Q: What does DFT-LDA give for the neutral Va(Sb) defect (site 2 of 3) in trigonal In4Ga2As3Sb3 in P3m1, trigonal (36-atom host supercell, chemical potentials taken from the elemental phases) (remark: doubtful: it includes the strain energy of another functional's geometry)?
A: The E_f is 2.20 eV.

Q: What does HSE06+D3(BJ) give for a neutral Se-on-S antisite (site 3 of 3) in Hf4S3Se4Te in Pm (24-atom cell, from the pure elements) (remark: doubtful: it includes the strain energy of another functional's geometry)?
A: The E_f is 0.45 eV.

Q: What does r²SCAN give for the neutral In(Co) defect in tetragonal intermetallic LaCoIn5 in P4/mmm, tetragonal (28-atom host supercell, chemical potentials taken from the elemental phases)?
A: The E_f is 0.61 eV.

Q: What does GGA-PBEsol give for the neutral Zn(Si) defect (site 2 of 3) in monoclinic Ru6ZnSi5 (ruthenium zinc silicide) in C2/m, monoclinic (24-atom host supercell, chemical potentials taken from the elemental phases)?
A: The E_f is 1.38 eV.

Q: What does r2SCAN+D3(BJ) give for a neutral S vacancy (next to 3 Zr) in HfZrSSe3 in P3m1 (48-atom cell, from the pure elements)?
A: The E_f is 4.33 eV.

Task: estimate the HSE result for the neutral Va(Al) defect in tetragonal intermetallic TaCu2Al in P4/mmm, tetragonal (32-atom host supercell, chemical potentials taken from the elemental phases) (remark: doubtful: it includes the strain energy of another functional's geometry).
Answer: E_f 1.99 eV

Q: What does r²SCAN give for the neutral Va(Se) defect (site 1 of 2) in trigonal Cd5ZnSe2Te4 in P3m1, trigonal (48-atom host supercell, chemical potentials taken from the elemental phases)?
A: The E_f is 3.05 eV.

Task: estimate the r2SCAN+rVV10 result for the neutral Cr(Fe) defect in orthorhombic FeCr2O4 (iron chromium oxide) in Cmcm, orthorhombic (42-atom host supercell, chemical potentials taken from the elemental phases) (remark: doubtful: it includes the strain energy of another functional's geometry).
Answer: E_f -1.01 eV

Q: What does SevenNet-0+D3(BJ) (machine-learned potential) give for the neutral Hg(i) defect in monoclinic Hg3Zn5S4Te4 in Pm, monoclinic (32-atom host supercell, chemical potentials taken from the elemental phases)?
A: The E_f is 0.92 eV.

Task: estimate the HSE result for the neutral Va(Ag) defect (7-fold site) in monoclinic Ag2H2OFI in P2_1, monoclinic (28-atom host supercell, chemical potentials taken from the elemental phases) (remark: doubtful: it includes the strain energy of another functional's geometry).
Answer: E_f 1.48 eV

Q: What does HSE give for the neutral F(i) defect in monoclinic Zn5SSe3Te in Cm, monoclinic (30-atom host supercell, chemical potentials taken from the elemental phases) (remark: doubtful: it includes the strain energy of another functional's geometry)?
A: The E_f is -1.71 eV.

Q: What does AM05 give for the neutral Va(Nb) defect (8-fold site) in hexagonal Nb5Ge3 (32-atom supercell, Ge-rich conditions) (remark: doubtful: it includes the strain energy of another functional's geometry)?
A: The E_f is 1.00 eV.